First-principles data

Crystal; Space group; Method; Result
AuCd; P63/mmc; WC; "density of electronic states g(E) within roughly 0.2 eV on either side of the Fermi level 0.266 states/eV per atom; average band velocity magnitude at E_F 11.27 10⁵ m/s"
CsCl-type HgLa; -; PBEsol; "density of electronic states g(E) within roughly 0.2 eV on either side of the Fermi level 1.355 states/eV per atom; average band velocity magnitude at E_F 3.554 10⁵ m/s; polycrystalline shear modulus in the Voigt-Reuss-Hill approximation 16.90 GPa; aggregate Young's modulus Y (VRH) 46.26 GPa; c11 69.11 GPa; c12 53.37 GPa"
B2 ScMg; Pm-3m; PBEsol; "density of electronic states g(E) within roughly 0.2 eV on either side of the Fermi level 1.219 states/eV per atom; average band velocity magnitude at E_F 3.091 10⁵ m/s; free-carrier plasma energy averaged over all directions 4.293 eV; orientationally averaged ρλ figure of merit 9.921 10⁻¹⁶ Ω m²"
AlRhRuNb; #99; r²SCAN+D3(BJ); "density of electronic states g(E) within roughly 0.2 eV on either side of the Fermi level 0.592 states/eV per atom; average band velocity magnitude at E_F 4.380 10⁵ m/s"